Simulation summary

Within r²SCAN, the (0001) surface plane of InMoS₂ (space group P6̄m2) is found to have an E_surf of 0.18 J/m².